Computed values

TaCl5 adsorbed on Ru(0001)-(2×2)-O with 0.25 ML O in hcp hollows, associative (non-dissociative) adsorption at 0.99 nm⁻² / r2SCAN+rVV10 / shortest interfacial Cl-Ru bond, adsorbate Cl to substrate Ru: 2.48 angstrom / shortest interfacial Ta-O bond, adsorbate Ta to substrate O: 2.01 angstrom / largest change in d(Ta–Cl) from the free to the adsorbed molecule: 0.368 angstrom